tetragonal Na3Ba(O2)4 (I4/mmm, tetragonal) by r2SCAN -> electrons per atom (filled shells, Ba 5p) 5.9, band centre from the Fermi level (filled shells, Ba 5p) -11.92 eV, electrons per atom (filled shells, O 2p) 4.4, band centre from the Fermi level (filled shells, O 2p) -4.28 eV
Ca3B2S6 (C2/c) by r2SCAN -> electrons per atom (filled shells, B 2p) 2.3, electrons per atom (filled shells, S 3p) 4.9, band centre from the valence band top (filled shells, S 3p) -2.48 eV
Mn2NiPt9 (P4/mmm) by r2SCAN -> electrons per atom (filled shells, Mn 3d) 5.5, band centre from the Fermi level (filled shells, Mn 3d) -2.88 eV, electrons per atom (filled shells, Ni 3d) 8.7, band centre from the Fermi level (filled shells, Ni 3d) -1.91 eV, electrons per atom (filled shells, Pt 5d) 9.0, band centre from the Fermi level (filled shells, Pt 5d) -3.51 eV
tetragonal ordered Hf3In0.5Ga0.5 (P4/mmm, tetragonal) by r2SCAN -> electrons per atom (filled shells, Ga 4s) 1.1, band centre from the Fermi level (filled shells, Ga 4s) -7.05 eV, electrons per atom (filled shells, Ga 4p) 2.5, band centre from the Fermi level (filled shells, Ga 4p) -2.75 eV
orthorhombic Sc2Zn3Ga (Pmm2, orthorhombic) by r2SCAN -> electrons per atom (filled shells, Sc 3d) 2.1, band centre from the Fermi level (filled shells, Sc 3d) -1.69 eV, electrons per atom (filled shells, Zn 3d) 9.9, band centre from the Fermi level (filled shells, Zn 3d) -7.42 eV, electrons per atom (filled shells, Ga 4s) 1.3, band centre from the Fermi level (filled shells, Ga 4s) -6.78 eV
cubic ordered In0.125Ga0.875As (F-43m, cubic) by r2SCAN -> electrons per atom (filled shells, As 4s) 1.4, band centre from the valence band top (filled shells, As 4s) -10.97 eV, electrons per atom (filled shells, As 4p) 3.6, band centre from the valence band top (filled shells, As 4p) -3.00 eV
tetragonal La2ScAu4Al3 (P-4m2, tetragonal) by r2SCAN -> electrons per atom (filled shells, La 5d) 2.2, band centre from the Fermi level (filled shells, La 5d) -2.12 eV, electrons per atom (filled shells, La 4f) 0.1, band centre from the Fermi level (filled shells, La 4f) -1.89 eV, electrons per atom (filled shells, Sc 3d) 1.8, band centre from the Fermi level (filled shells, Sc 3d) -2.11 eV
In2Ga3As3S3 (Pmm2) by r2SCAN+rVV10 -> electrons per atom (filled shells, As 4s) 1.4, band centre from the valence band top (filled shells, As 4s) -10.83 eV, electrons per atom (filled shells, As 4p) 3.7, band centre from the valence band top (filled shells, As 4p) -2.85 eV, electrons per atom (filled shells, S 3p) 4.6, band centre from the valence band top (filled shells, S 3p) -2.63 eV
VRuAs (Pnma) by r2SCAN -> electrons per atom (filled shells, As 4p) 3.6, band centre from the Fermi level (filled shells, As 4p) -5.00 eV
tetragonal YAu2Ga2 (I4/mmm, tetragonal) by r2SCAN -> electrons per atom (filled shells, Ga 4p) 2.3, band centre from the Fermi level (filled shells, Ga 4p) -3.77 eV
orthorhombic SrMg14FeO16 (Pmmm, orthorhombic) by r2SCAN+U -> electrons per atom (filled shells, Fe 3d) 6.2, band centre from the valence band top (filled shells, Fe 3d) -3.19 eV, electrons per atom (filled shells, O 2p) 5.5, band centre from the valence band top (filled shells, O 2p) -4.03 eV
orthorhombic Fr6Te2Se (Immm, orthorhombic) by r2SCAN+rVV10 -> electrons per atom (filled shells, Te 5s) 1.9, band centre from the valence band top (filled shells, Te 5s) -9.01 eV, electrons per atom (filled shells, Te 5p) 5.3, band centre from the valence band top (filled shells, Te 5p) -0.36 eV, electrons per atom (filled shells, Se 4p) 5.4, band centre from the valence band top (filled shells, Se 4p) -0.33 eV
D019 Ti3In (P63/mmc) by r2SCAN -> electrons per atom (filled shells, Ti 3d) 2.9, band centre from the Fermi level (filled shells, Ti 3d) -1.05 eV, electrons per atom (filled shells, In 5s) 1.2, band centre from the Fermi level (filled shells, In 5s) -6.18 eV, electrons per atom (filled shells, In 5p) 2.7, band centre from the Fermi level (filled shells, In 5p) -2.35 eV
La4AgC (C2/c) by r2SCAN -> electrons per atom (filled shells, La 5d) 2.2, band centre from the Fermi level (filled shells, La 5d) -1.34 eV, electrons per atom (filled shells, La 4f) 0.1, band centre from the Fermi level (filled shells, La 4f) -1.35 eV, electrons per atom (filled shells, Ag 4d) 9.7, band centre from the Fermi level (filled shells, Ag 4d) -5.11 eV
rhombohedral Ba2PdZn6Ga (R-3m, rhombohedral) by r2SCAN -> electrons per atom (filled shells, Ga 4s) 1.6, band centre from the Fermi level (filled shells, Ga 4s) -6.35 eV, electrons per atom (filled shells, Ga 4p) 3.6, band centre from the Fermi level (filled shells, Ga 4p) -2.57 eV
monoclinic SrZn2Ge2 (C2/m, monoclinic) by r2SCAN -> electrons per atom (filled shells, Zn 3d) 10, band centre from the Fermi level (filled shells, Zn 3d) -8.02 eV, electrons per atom (filled shells, Ge 4s) 1.6, band centre from the Fermi level (filled shells, Ge 4s) -9.10 eV, electrons per atom (filled shells, Ge 4p) 3.8, band centre from the Fermi level (filled shells, Ge 4p) -3.25 eV
C15H19NO3S (P-1) by r2SCAN+rVV10 -> electrons per atom (filled shells, C 2p) 2.8, band centre from the valence band top (filled shells, C 2p) -5.29 eV, electrons per atom (filled shells, H 1s) 0.7, band centre from the valence band top (filled shells, H 1s) -5.66 eV, electrons per atom (filled shells, O 2p) 4.3, band centre from the valence band top (filled shells, O 2p) -4.71 eV
YPdGe2 (Immm) by r2SCAN -> electrons per atom (filled shells, Ge 4p) 2.8, band centre from the Fermi level (filled shells, Ge 4p) -3.38 eV
monoclinic LiCaBr3 (P2_1/m, monoclinic) by r2SCAN+rVV10 -> electrons per atom (filled shells, Br 4p) 5.7, band centre from the valence band top (filled shells, Br 4p) -1.20 eV
La4PdSe3 (P2/c) by r2SCAN+rVV10 -> electrons per atom (filled shells, Se 4p) 4.4, band centre from the Fermi level (filled shells, Se 4p) -4.24 eV
monoclinic Ni8Zn2In (C2/m, monoclinic) by r2SCAN -> electrons per atom (filled shells, In 5p) 2.7, band centre from the Fermi level (filled shells, In 5p) -4.06 eV
LiY2Ti2O5S2 (Immm) by r2SCAN -> electrons per atom (filled shells, S 3p) 4.8, band centre from the Fermi level (filled shells, S 3p) -4.01 eV
K2Pd3Te4 (Fmmm) by r2SCAN+rVV10 -> electrons per atom (filled shells, Te 5p) 4.4, band centre from the valence band top (filled shells, Te 5p) -3.03 eV
LaOS (Cmce) by r2SCAN -> electrons per atom (filled shells, La 5d) 1.3, band centre from the valence band top (filled shells, La 5d) -3.61 eV, electrons per atom (filled shells, La 4f) 0.2, band centre from the valence band top (filled shells, La 4f) -2.76 eV, electrons per atom (filled shells, O 2p) 4.7, band centre from the valence band top (filled shells, O 2p) -3.27 eV